Simulation summary

| Crystal | Space group | System | Method | Remark | Result |
|---|---|---|---|---|---|
| Y,V co-doped antipolar orthorhombic Pbca ZrO$_2$ with 3.12% Y and 3.12% V on the cation sites | - | unstressed, disorder represented by a single Zr$_{30}$YVO$_{64}$ quasirandom cell | HSE06 on r2SCAN+rVV10 geometries | not checked against measurements | energy relative to the polar Pca21 phase 7.5 meV per formula unit |
| gaseous PH(NEt2)2 | - | name: bis(diethylamino)phosphine | ωB97M-V without VV10//ωB97X-D3(BJ) | not checked against measurements | mean static electronic polarizability 21.3 Å³ |
| alpha-quartz SiO$_2$ | P3$_2$21 | hydrogen–zirconium defect pair (H$_{i}$–Zr$_{Si}$), most favourable atomic arrangement for each defect charge | DFT (r2SCAN) | not checked against measurements | relaxation volume (charge -1, Fermi level at the valence band top) 29.6 Å³; relaxation volume (charge -1, Fermi level at the conduction band bottom) 14.7 Å³; slope of the formation energy with tensile biaxial strain in the (001) plane (charge -1, Fermi level at the valence band top) -111 meV/%; slope of the formation energy with tensile strain under uniaxial stress along [100] (charge -1, Fermi level at the valence band top, minimum over orientations) -88 meV/%; slope of the formation energy with tensile strain under uniaxial stress along [100] (charge -1, Fermi level at the valence band top, maximum over orientations) -6 meV/% |
| hydroxyl-terminated wurtzite ZnO(0001) with bridging OH at a surface density of 5.6 nm⁻² | - | C atom (in C6H15InN; bonded to 3 H and N; one of 2 alike) of the adsorbed product of the step O-H* + InMe2(dmp) → O-InMe(dmp)* + CH4 (dmp = 3-dimethylaminopropyl), adsorption density 0.92 nm⁻² | PBEsol ΔSCF on r2SCAN+rVV10 geometries | not checked against measurements; the slab has an unscreened polarization field; the product may have lower forms | core-level C 1s binding-energy shift (relative to C bonded to 3 H and N in gaseous InMe2(dmp)) -2.32 eV |